DFT results

Task: estimate the HISS result for vacant O site in amorphous In–Ga–Zn oxide (In:Ga:Zn = 1:4:1) (remark: a learned potential made the glass; not checked against measurements).
Answer: inter-sample standard deviation of the long-range activation barrier for migration from the deepest site, charge state +2 0.33 eV

Task: estimate the r2SCAN result for vacant O site in amorphous In–Ga–Zn oxide (In:Ga:Zn = 4:1:1) (remark: a learned potential made the glass; not checked against measurements).
Answer: inter-sample standard deviation of the long-range activation barrier for migration from the deepest site, charge state +2 0.25 eV

Task: estimate the HISS result for H at an interstitial site in low-density amorphous InGaZnO4, ρ = 5.24 g cm⁻³ (remark: a learned potential made the glass; the activation energy is too high, to judge by measurements).
Answer: inter-sample standard deviation of the long-range activation barrier for migration from the deepest site, charge state +1 0.20 eV